Simulation summary

Formula  Symmetry  System  Method  Remark  Substitution energy [eV]
TiGeO4  P2_12_12  Sb_Ge, 1/8 substitution  mBEEF  doubtful: it includes the strain energy of another functional's geometry  1.61
La2AsSe  Pmmn  Ge_As, 1/8 substitution  SevenNet-0 (machine-learned potential)  -  1.50
V15Ru  Pm-3m  Cr substituting for V (site 4 of 4), 1 in 30  GGA-PBEsol  -  -0.06
Ti5GeSi2  Fmmm  As substituting for Si, 1 in 8  HSE  doubtful: it includes the strain energy of another functional's geometry  -0.57
W3CrB4 (tungsten chromium boride)  P1  C_B (site 4 of 4), 1/16 substitution  PET-MAD-S 1.6 (machine-learned potential)  -  2.32
PoSbI  C2/m  Si_Sb, 1/12 substitution  rVV10  -  1.15
TiSnTaSe6 (titanium tin tantalum selenide)  P3m1  Pb_Sn, 1/4 substitution  r²SCAN  doubtful: it includes the strain energy of another functional's geometry  1.17
BaYIn2 intermetallic  P4/mmm  La_Ba, 1/8 substitution  HSE  -  0.01
Ca6TaO8 (calcium tantalum oxide)  I4/mmm  P_O (6-fold site), 1/16 substitution  MS-PBEl  doubtful: it includes the strain energy of another functional's geometry  4.52
Ni4La2GeP3  Cmm2  As_P (site 3 of 3), 1/9 substitution  r2SCAN+SOC  doubtful: it includes the strain energy of another functional's geometry  0.33
AgCaAsO4  I-4  K_Ca, 1/4 substitution  TPSS  doubtful: it includes the strain energy of another functional's geometry  3.68
PtTe (platinum telluride)  R-3m  P_Te, 1/26 substitution  HSE06+D3(BJ)  -  0.58
LaAu10Ag2  P-1  Ni substituting for Au (site 5 of 6), 1 in 20  vdW-DF2  doubtful: it includes the strain energy of another functional's geometry  0.81
Y6AuAg5 intermetallic  P2/m  La_Y (14-fold site), 1/12 substitution  r²SCAN  -  0.28
RuSeTe  P2_1/c  Bi_Te, 1/8 substitution  r²SCAN  -  1.01
W3TaSe6Te2  P3m1  P_Se (site 6 of 6), 1/18 substitution  HSE06+D3(BJ)  doubtful: the cell isn't fully relaxed  1.24
AgCu2I4 (silver copper iodide)  I-4  Te_I, 1/20 substitution  PET-OMat-S (machine-learned potential)  -  0.97
LaNi6Cu6 intermetallic  C2/m  Au_Ni (12-fold site), 1/12 substitution  TM  doubtful: it includes the strain energy of another functional's geometry  -0.14
beta-FeB4O7  -  Mn_Fe, 1/4 substitution  r2SCAN+rVV10  -  -1.71
ilmenite-type SnZnO3  R-3  Ta_Zn, 1/8 substitution  MACE-MPA-0 (machine-learned potential)  -  -2.22
PbSnO3 (lead tin oxide)  R-3  Al_Sn, 1/8 substitution  DFT-LDA  doubtful: it includes the strain energy of another functional's geometry  -2.02
Pd2Si  P31m  Li substituting for Pd (4-fold site), 1 in 18  PET-OMat-S (machine-learned potential)  -  0.48
Nb6PtAg intermetallic  Pm-3  Au_Ag, 1/4 substitution  SG4  -  -1.16
alpha-TeVO4  P2_1/c  Ta_V, 1/8 substitution  r2SCAN+D3(BJ)-ATM  doubtful: it includes the strain energy of another functional's geometry  -1.27
HfRh6Sb  P4/mmm  Cu substituting for Rh (site 2 of 2), 1 in 24  SevenNet-l3i5 (machine-learned potential)  -  0.18
Ir4Rh intermetallic  C2/m  Pd_Rh, 1/6 substitution  optPBE-vdW  doubtful: it includes the strain energy of another functional's geometry  0.47
Hf2PdCu2 intermetallic  P4/mbm  Ni_Pd, 1/6 substitution  optB86b-vdW  doubtful: it includes the strain energy of another functional's geometry  0.96
Co2HfSi2 (cobalt hafnium silicide)  I4/mmm  Ca_Hf, 1/5 substitution  AM05  doubtful: it includes the strain energy of another functional's geometry  1.22
BaSi4O9  P-6c2  Co_Si (6-fold site), 1/8 substitution  r²SCAN  -  7.20
Ir3Si  I4/mcm  Zn substituting for Si, 1 in 8  r²SCAN  -  2.05
Ti3TaGa2C2 (titanium tantalum gallium carbide)  P3m1  Si_C (next to 6 Ti), 1/8 substitution  MACE-MPA-0 (machine-learned potential)  -  3.44
hexagonal InGdO3  -  Mn_In, 1/6 substitution  GGA-PBEsol  -  -0.08